First-principles data

CdCl3FRb2 in Immm, (100) facet, 11.1 Å slab | r²SCAN+D3(BJ)-ATM | surface energy: 0.35 J/m²